crystal; space group; system; functional; remark; result
ordered In0.6Ga0.2Al0.2N; R3m, rhombohedral; -; DFT (PBEsol); -; lowest zone-centre optic mode frequency (negative when imaginary) 55.93 cm^-1
Nb2Pt3; I4/mmm; -; DFT (r2SCAN); -; lowest zone-centre optic mode frequency (negative when imaginary) 44.27 cm^-1
NaLuAs2O6; R3, rhombohedral; -; DFT (PBEsol); -; "lowest zone-centre optic mode frequency (negative when imaginary) -75.52 cm^-1; one-third of the trace of the high-frequency dielectric tensor 5.215; long-wavelength index of refraction (isotropic average) 2.284"
Na2HgSiSe4; I-42m, tetragonal; -; DFT (PBEsol); -; lowest zone-centre optic mode frequency (negative when imaginary) 30.06 cm^-1
SrAg2Te2; I4/mmm; -; DFT (LDA); -; lowest zone-centre optic mode frequency (negative when imaginary) 69.30 cm^-1
Cu2GeS3; Imm2; -; DFT (PBEsol); -; lowest zone-centre optic mode frequency (negative when imaginary) 68.05 cm^-1
BeZnS2; Pmc21, orthorhombic; -; PET-MAD-S 1.6 (machine-learned potential); -; lowest zone-centre optic mode frequency (negative when imaginary) 81.63 cm^-1
BaCaAuGa; R3m, rhombohedral; -; PET-OMAD-S (machine-learned potential); -; lowest zone-centre optic mode frequency (negative when imaginary) 58.17 cm^-1
LaNi4In; F-43m, cubic; -; hybrid DFT (HSE06); -; lowest zone-centre optic mode frequency (negative when imaginary) 91.13 cm^-1
MgMnCo2; P4/mmm, tetragonal; (001) biaxial strain, ε_∥ = -2.25%, ε_⊥ = 0; hybrid DFT (HSE06); doubtful: it relaxed to a cell whose proportions differ from the given one's by over 8%; lowest zone-centre optic mode frequency (negative when imaginary) 125.8 cm^-1
Ba2FeLi; R3m; -; DFT (r2SCAN); "not the ground state; doubtful: the run may have ended in a false, metastable or unconverged electronic or spin state"; lowest zone-centre optic mode frequency (negative when imaginary) -312.1 cm^-1
Ga4NP2As; Cm, monoclinic; ε_biax = -1.2% in the (001) plane; DFT (PBEsol); -; lowest zone-centre optic mode frequency (negative when imaginary) 67.13 cm^-1